Calculated properties

* SrMn2As2 (P-3m1): LDA (remark: not the ground state) magnetic moment 0.73 μB per atom
* AgNa7Ni5O10 (Cm, no. 8): PBE+U magnetic moment 0.26 μB per atom
* CoMo (R-3m, no. 166): RPBE (remark: not the ground state) magnetic moment 0.41 μB per atom
* Ni5Pt (P2/m, no. 10), +2.25% uniaxial strain along [010]: PBE magnetic moment 0.59 μB per atom
* CuGe2SnO5 (P3m1): r2SCAN+rVV10 magnetic moment 0.03 μB per atom
* Al12CrMoTi2 (P4/mmm, no. 123), +1.5% uniaxial strain along [100]: PBEsol magnetic moment 0.10 μB per atom
* AsFe (P6_3/mmc, no. 194), on the lattice of FeSb: r2SCAN magnetic moment 1.50 μB per atom
* ClFeO (P2/c, no. 13), +1% uniaxial strain along [100]: rev-vdW-DF2 magnetic moment 0.00 μB per atom
* ilmenite-type MnO3Sn, at 6 GPa: PBE0 magnetic moment 0.00 μB per atom
* Bi2GaO6Ru (P4/mmm, no. 123), at 8 GPa: HSEsol magnetic moment 0.12 μB per atom
* BaO6Ru2Sr (Imm2, no. 44), -1.5% uniaxial strain along [010]: AM05 magnetic moment 0.20 μB per atom
* NaO6Sr3V (R-3c, no. 167): r2SCAN magnetic moment 0.00 μB per atom
* Co2Cu3 (R-3m, no. 166), -3% biaxial strain in the (0001) plane: PBEsol magnetic moment 0.58 μB per atom
* CdNiO10V3 (C2/m, no. 12): r2SCAN magnetic moment 0.07 μB per atom
* CoCuNiRu (F-43m, no. 216): PBE+rVV10L magnetic moment 1.01 μB per atom
* Cl3Mo, freestanding sheet, +3.6% biaxial strain in its plane: HSE06@PBE magnetic moment 0.00 μB per atom